Simulation summary

Arsenic incorporated on the nitrogen sublattice (As_N) (site 1 of 2) in Nb3CN2 [P2_1, No. 4] (1 of 8 replaced) was studied in v2-sregTM, where its near-Fermi-level density of states (DOS, window half-width ≈ 0.4 eV) equals 0.377 states/eV per atom.

Iridium incorporated on the cobalt sublattice (Ir_Co) (site 2 of 3) in Sr2RuCo3Ge4 [C222, No. 21] (1 of 9 replaced) was studied in r2SCAN+rVV10, where its near-Fermi-level density of states (DOS, window half-width ≈ 0.4 eV) equals 0.506 states/eV per atom.